Calculated properties

In₂GaAlS₆ (space group #146), R3 chemical order, 100% hetero-pairs / r2SCAN+rVV10 (remark: doubtful: it includes the strain energy of another functional's geometry) / E_rel (reference: R3 ordering, 75% unlike pairs): 0.382 meV atom⁻¹